Computed values

When the (100) surface of BaGa2Ge2 in I4/mmm (4.5 Å film) is calculated with HSE06, the density of states within about 0.2 eV of the Fermi level is 0.193 states/eV per atom. We ran r2SCAN on the (10-10) face of Pd2NiTe6 in P-31m (6.0 Å thick layer) and found that its density of states within about 0.2 eV of the Fermi level is 0.552 states/eV per atom. We ran MS0 on TiRu3Al2 in P-3m1 and found that its density of states within about 0.2 eV of the Fermi level is 0.566 states/eV per atom. When the (110) surface of MoPt2Cu in P4/mmm (7.8 Å film) is calculated with r2SCAN, the density of states within about 0.2 eV of the Fermi level is 0.867 states/eV per atom. When the (1 0 0) face of V5W2Cr in I4/mmm (10.6 Å thick layer) is calculated with HISS, the density of states within about 0.2 eV of the Fermi level is 0.784 states/eV per atom. We ran vdW-DF-cx on the (11-20) face of MgIr2Sn2 in P-3m1 (8.9 Å thick layer) and found that its density of states within about 0.2 eV of the Fermi level is 0.563 states/eV per atom. We ran MS-PBEl on PtCu6 in R-3m and found that its density of states within about 0.2 eV of the Fermi level is 0.309 states/eV per atom. When the (0 1 0) face of UFeSi in Pnma (3.8 Å thick layer) is calculated with LDA, the density of states within about 0.2 eV of the Fermi level is 1.472 states/eV per atom. We ran r2SCAN on a (001) film of Pt5Ni4 (about 8 Å thick ({210} on the underlying cubic axes)) and found that its density of states within about 0.2 eV of the Fermi level is 1.054 states/eV per atom, its spin polarisation near the Fermi level is -46.33 % and its largest spin moment on one atom is 0.973 μB. When a (11-20)-oriented film of BaLaAu4 (about 7 Å thick, orientation given in the ordered crystal's axes, with copper in place of the outermost gold) is calculated with r2SCAN, the density of states within about 0.2 eV of the Fermi level is 0.541 states/eV per atom. We ran LDA on AuGa2 in Fm-3m and found that its density of states within about 0.2 eV of the Fermi level is 0.315 states/eV per atom and its mean Fermi velocity is 11.18 10⁵ m/s. We ran HSE12s on the (10-11) face of Mo3N2 in R-3m (4.9 Å thick layer) and found that its density of states within about 0.2 eV of the Fermi level is 0.360 states/eV per atom.